Simulation summary

Formula  Symmetry  Method  Remark  Result
tetragonal Ag2 Mn1  P4/nmm  GGA-PBEsol  not the ground state  enthalpy of formation 0.2 eV/atom
SrLaNO  R3m  HSE  -  calculated lowest direct band-gap energy E_dir 2.682 eV
LaPt4Ag  P-6m2  GGA-PBEsol  without LO-TO splitting  ω_max(Γ) 228 1/cm
tetragonal Cu2 Ge1 Sb2 Si1 Zr2  P-4m2  OFR2  doubtful: it includes the strain energy of another functional's geometry  enthalpy of formation -0.4 eV/atom